DFT results

formula & space group & theory & result \\
\hline
intermetallic FeCoPd4Ni5 & Cm & r²SCAN & theoretical band gap 0.00 eV \\
potassium uranate & I4/mmm & HSE06 & mean electron effective mass 2.58 electron masses \\